First-principles data

Compound, Space group, System, Method, Remark, Result
Hg2CdS3, "Cc, no. 9", interstitial Se atom, the study of a defect in DD-RSH-CAM (with r2SCAN+rVV10's lattice and size correction), -, depth of the defect donor level below the conduction band edge (DD-RSH-CAM functional) 0.14 eV; DD-RSH-CAM depth of the defect's deepest level from the nearer band edge 0.51 eV
4H-silicon carbide, -, interstitial Ag atom, a hydrogen-like model (on r2SCAN's band mass), a hydrogen-like estimate, depth of the defect donor level below the conduction band edge (DD-RSH-CAM functional) 0.05 eV; DD-RSH-CAM depth of the defect's deepest level from the nearer band edge 0.05 eV
InSeS, "P21/c, no. 14", interstitial Pd atom, the study of a defect in DD-RSH-CAM (with r2SCAN+rVV10's lattice and size correction), -, depth of the defect donor level below the conduction band edge (DD-RSH-CAM functional) 1.33 eV
Cd3TeS2, "Fdd2, no. 43", interstitial F atom, the study of a defect in DD-RSH-CAM (with r2SCAN+rVV10's lattice and size correction), -, depth of the defect donor level below the conduction band edge (DD-RSH-CAM functional) 1.35 eV; defect acceptor ionization energy EA − EV from DD-RSH-CAM 0.74 eV; DD-RSH-CAM depth of the defect's deepest level from the nearer band edge 0.74 eV
Zn2SiO4, Pbca, Li on Zn's site, the study of a defect in DD-RSH-CAM (with r2SCAN's lattice and size correction), -, depth of the defect donor level below the conduction band edge (DD-RSH-CAM functional) 4.96 eV; defect acceptor ionization energy EA − EV from DD-RSH-CAM 2.49 eV; DD-RSH-CAM depth of the defect's deepest level from the nearer band edge 2.49 eV
Ag2HgGeTeS3, "Cm, no. 8", interstitial F atom, the study of a defect in DD-RSH-CAM (with r2SCAN+rVV10's lattice and size correction), -, depth of the defect donor level below the conduction band edge (DD-RSH-CAM functional) 0.74 eV; defect acceptor ionization energy EA − EV from DD-RSH-CAM 0.33 eV; DD-RSH-CAM depth of the defect's deepest level from the nearer band edge 0.33 eV
CaSn2O3, "Pnma, no. 62", Sn-site Na, the study of a defect in DD-RSH-CAM (with r2SCAN+rVV10's lattice and size correction), -, depth of the defect donor level below the conduction band edge (DD-RSH-CAM functional) 2.19 eV; defect acceptor ionization energy EA − EV from DD-RSH-CAM 0.81 eV; DD-RSH-CAM depth of the defect's deepest level from the nearer band edge 0.81 eV
arsenic(II) sulfide, "C2/c, no. 15", interstitial H atom, the study of a defect in DD-RSH-CAM (with r2SCAN+rVV10's lattice and size correction), -, "depth of the defect donor level below the conduction band edge (DD-RSH-CAM functional) 1.48 eV; defect acceptor ionization energy EA − EV from DD-RSH-CAM 1.52 eV; DD-RSH-CAM depth of the defect's deepest level from the nearer band edge 1.45 eV; formation energy of interstitial H⁺ with the Fermi level at the valence band maximum (DD-RSH-CAM, H2 gas reference) 0.24 eV"
CuAu-ordered Ga2SbAs, P-4m2, interstitial Ga, a hydrogen-like model (on r2SCAN+rVV10's band mass), a hydrogen-like estimate, depth of the defect donor level below the conduction band edge (DD-RSH-CAM functional) 0.00 eV; DD-RSH-CAM depth of the defect's deepest level from the nearer band edge 0.00 eV
ordered Mg0.75Zn0.25Se, "P-43m, no. 215", interstitial Se, the study of a defect in DD-RSH-CAM (with r2SCAN+rVV10's lattice and size correction), -, depth of the defect donor level below the conduction band edge (DD-RSH-CAM functional) 3.16 eV; defect acceptor ionization energy EA − EV from DD-RSH-CAM 3.26 eV; DD-RSH-CAM depth of the defect's deepest level from the nearer band edge 0.94 eV
ordered Cd0.5Zn0.5Te0.75Se0.25, "C2, no. 5", Te on the Cd site, the study of a defect in DD-RSH-CAM (with r2SCAN+rVV10's lattice and size correction), -, depth of the defect donor level below the conduction band edge (DD-RSH-CAM functional) 1.50 eV; defect acceptor ionization energy EA − EV from DD-RSH-CAM 1.64 eV; DD-RSH-CAM depth of the defect's deepest level from the nearer band edge 0.69 eV
silicon disulfide, "P21/c, no. 14", interstitial Sn atom, the study of a defect in DD-RSH-CAM (with r2SCAN+rVV10's lattice and size correction), -, depth of the defect donor level below the conduction band edge (DD-RSH-CAM functional) 2.49 eV; defect acceptor ionization energy EA − EV from DD-RSH-CAM 4.46 eV; DD-RSH-CAM depth of the defect's deepest level from the nearer band edge 2.49 eV
BiIn3S4, "Cc, no. 9", interstitial Al atom, a hydrogen-like model (on r2SCAN+rVV10's band mass), a hydrogen-like estimate, depth of the defect donor level below the conduction band edge (DD-RSH-CAM functional) 0.01 eV
CsDy5S8, "C2/m, no. 12", interstitial Te atom, the study of a defect in DD-RSH-CAM (with r2SCAN+rVV10's lattice and size correction), 4f levels left out, depth of the defect donor level below the conduction band edge (DD-RSH-CAM functional) 1.89 eV; defect acceptor ionization energy EA − EV from DD-RSH-CAM 3.18 eV; DD-RSH-CAM depth of the defect's deepest level from the nearer band edge 1.75 eV
BaIn2O4, P21/c, interstitial P, the study of a defect in DD-RSH-CAM (with r2SCAN's lattice and size correction), -, depth of the defect donor level below the conduction band edge (DD-RSH-CAM functional) 0.16 eV; defect acceptor ionization energy EA − EV from DD-RSH-CAM 3.75 eV; DD-RSH-CAM depth of the defect's deepest level from the nearer band edge 1.00 eV
SnBrCl, Pnma, interstitial Au, the study of a defect in DD-RSH-CAM (with r2SCAN+rVV10's lattice and size correction), -, depth of the defect donor level below the conduction band edge (DD-RSH-CAM functional) 1.49 eV; defect acceptor ionization energy EA − EV from DD-RSH-CAM 2.44 eV; DD-RSH-CAM depth of the defect's deepest level from the nearer band edge 1.49 eV